Computed values

Formula, Space group, System, Method, Remark, Calculated band gap [eV]
Sn₂Mo₂SSe₇, "P3m1, No. 156", +1.6% biaxial (112̄0) strain at constant perpendicular cell length, rev-vdW-DF2, -, 0.0
Cd₂Zn₂S₃Se, "P3m1, No. 156", -, PBEsol, -, 1.1
tantalum niobium oxide Ta₃NbO₁₀, "Cm, No. 8", (100) in-plane biaxial strain of +1.5%, HSE06@PBE, -, 3.8
GeCSi10, Cm, +1.12% shear strain between [010] and [001], PBE, doubtful: the gap is so narrow that the bands may be crossed or inverted, 0.1
Pb₂OBr₂, "Cmmm, No. 65", -, HSE06@PBE, -, 2.0
WMoS2Te2, -, sheet, MS2, -, 0.2
Al₄PAs₂Sb, "Pmm2, No. 25", cell parameters taken from Ga₄PAs₂Sb, r²SCAN+rVV10, -, 1.1
Ge₂STe, "Cm, No. 8", uniaxial strain ε = -3% along [010], GW (G₀W₀@PBEsol), -, 0.2